First-principles data

With RPBE//rev-vdW-DF2, we obtain for the reaction BC* → B* + C* on Si-terminated tetragonal WSi2(112) (remark: not checked against measurements; an adsorbed atom has sunk below the surface; the surface itself rearranges) a reaction energy E_rxn, non-interacting separate adsorbates of 0.92 eV.
Calculations on the reaction N2H4* → 2 NH2* on Mo(111) with r²SCAN+rVV10//rev-vdW-DF2 (remark: not checked against measurements) yield a reaction energy E_rxn, non-interacting separate adsorbates of -3.10 eV.